According to PBEsol on r2SCAN+rVV10 geometries, a free-standing (-111) film of 2 cation layers cut from monoclinic (P21/c) HfO2 (in-plane lattice relaxed, with areas as cut, bare) (remark: not checked against measurements) has a γ_surf (mean of both faces) of 1.1 J m-2, a ΔE_tot w.r.t. the bulk P21/c phase of 732.7 meV per cation and an unsigned vacuum potential jump ΔV_vac between opposite faces of 0.00 eV.
At the one-shot HSE06 on r2SCAN+rVV10 orbitals and geometries level, a free-standing (-101) film of 8 cation layers cut from monoclinic (P21/c) ZrO2 (with 1 × (O added as a peroxide) on each face per 35 Å² cell) (remark: not checked against measurements) shows a γ_surf (mean of both faces, relative to the crystal and free O2 at 0 K) of 1.5 J m-2, an energy with respect to the bulk monoclinic (P21/c) phase and isolated O₂ at 0 K of 404.3 meV per cation, an energy change on O₂ uptake by the bare film to form peroxide, per oxygen atom added (negative if favored) of 0.215 eV and an ionisation energy change ΔIE from the bare film (bulk band-edge reference, two-face average) of 0.95 eV.